## InGaZnO₄ (IGZO) in #10, tungsten substituting for indium adjacent to an indium vacancy (WIn–VIn), Ga and Zn ordered in rows, charge +1, spin 1/2, on the In site with 6 O at a mean 2.19 Å and the In site with 6 O at a mean 2.19 Å, about C1 symmetry, nucleus: In with 6 O at 2.13 to 2.24 Å, 5.06 Å from the atom with the most spin
r²SCAN on HSE06 geometries results
remark: the isotropic part lacks core polarization
A_iso(¹¹⁵In): -6.00 MHz
axial component of the ¹¹⁵In hyperfine tensor, (A∥ − a_iso)/2: 0.26 MHz

## freestanding (011)-oriented HfO₂ thin film 8 cation layers thick, cut from the ferroelectric orthorhombic Pca2_1 phase, polarization along c, H₂O adsorbed on both sides, 2 per side per 37 Å² surface cell
one-shot HSE06 on r²SCAN+rVV10 orbitals and geometries results
remark: the same calculation in r2SCAN+rVV10 missed its lab check; includes the effect of the field from its faces' net charge; rough, as the bare film leaves this phase
ΔE_ads per H₂O vs. the bare slab (exothermic if negative): -1.093 eV